Calculated properties

Task: estimate the DFT-PBEsol result for the neutral nitrogen vacancy (VN) (site 2 of 2) in beta-Si3N4 (calculated in a cell of 28 atoms).
Answer: mean radial displacement of the defect's first coordination shell (positive outward) -0.098 Å and largest host-atom relaxation distance 0.100 Å